DFT results

rock-salt VC
functional: r2SCAN
ratio of absorption cross-section to particle volume for a small sphere suspended in water at wavelengths of 400 to 700 nm: 12 μm²/μm³
ratio of absorption cross-section to particle volume for a small sphere suspended in water at wavelengths of 700 to 1350 nm: 6.6 μm²/μm³

Au9Ga2Bi [P6/mmm, hexagonal]
functional: r2SCAN
ratio of absorption cross-section to particle volume for a small sphere suspended in water at wavelengths of 400 to 700 nm: 16 μm²/μm³
ratio of absorption cross-section to particle volume for a small sphere suspended in water at wavelengths of 700 to 1350 nm: 3.0 μm²/μm³

HfVP [Pnma, orthorhombic]
functional: r2SCAN
ratio of absorption cross-section to particle volume for a small sphere suspended in water at wavelengths of 400 to 700 nm: 13 μm²/μm³
ratio of absorption cross-section to particle volume for a small sphere suspended in water at wavelengths of 700 to 1350 nm: 5.0 μm²/μm³

Fe2RhPt3 [Cmmm, orthorhombic]
functional: r2SCAN
ratio of absorption cross-section to particle volume for a small sphere suspended in water at wavelengths of 400 to 700 nm: 10 μm²/μm³
ratio of absorption cross-section to particle volume for a small sphere suspended in water at wavelengths of 700 to 1350 nm: 3.5 μm²/μm³

Mg3Rh2PtZn3 [P-62m, hexagonal]
functional: r2SCAN
ratio of absorption cross-section to particle volume for a small sphere suspended in water at wavelengths of 400 to 700 nm: 19 μm²/μm³
ratio of absorption cross-section to particle volume for a small sphere suspended in water at wavelengths of 700 to 1350 nm: 5.6 μm²/μm³

SrIn2Sn2 [I4/mmm, tetragonal]
functional: r2SCAN
ratio of absorption cross-section to particle volume for a small sphere suspended in water at wavelengths of 400 to 700 nm: 11 μm²/μm³
ratio of absorption cross-section to particle volume for a small sphere suspended in water at wavelengths of 700 to 1350 nm: 4.9 μm²/μm³

PrNi2Sb2 [P4/nmm]
functional: r2SCAN
ratio of absorption cross-section to particle volume for a small sphere suspended in water at wavelengths of 400 to 700 nm: 17 μm²/μm³
ratio of absorption cross-section to particle volume for a small sphere suspended in water at wavelengths of 700 to 1350 nm: 6.5 μm²/μm³

Ca2Cu15Al2 [R-3m, rhombohedral]
functional: r2SCAN
ratio of absorption cross-section to particle volume for a small sphere suspended in water at wavelengths of 400 to 700 nm: 22 μm²/μm³
ratio of absorption cross-section to particle volume for a small sphere suspended in water at wavelengths of 700 to 1350 nm: 2.2 μm²/μm³

VCo6Ga [P4/mmm, tetragonal]
functional: r2SCAN
ratio of absorption cross-section to particle volume for a small sphere suspended in water at wavelengths of 400 to 700 nm: 12 μm²/μm³
ratio of absorption cross-section to particle volume for a small sphere suspended in water at wavelengths of 700 to 1350 nm: 3.2 μm²/μm³

Sr2RhZn2 [C2/m, monoclinic]
functional: r2SCAN
ratio of absorption cross-section to particle volume for a small sphere suspended in water at wavelengths of 400 to 700 nm: 24 μm²/μm³
ratio of absorption cross-section to particle volume for a small sphere suspended in water at wavelengths of 700 to 1350 nm: 7.4 μm²/μm³

CuMn2O6 [P-31m]
functional: r²SCAN+U+rVV10
ratio of absorption cross-section to particle volume for a small sphere suspended in water at wavelengths of 400 to 700 nm: 12 μm²/μm³
ratio of absorption cross-section to particle volume for a small sphere suspended in water at wavelengths of 700 to 1350 nm: 11 μm²/μm³

La3RuIn [P21/m]
functional: r2SCAN
ratio of absorption cross-section to particle volume for a small sphere suspended in water at wavelengths of 400 to 700 nm: 16 μm²/μm³
ratio of absorption cross-section to particle volume for a small sphere suspended in water at wavelengths of 700 to 1350 nm: 4.9 μm²/μm³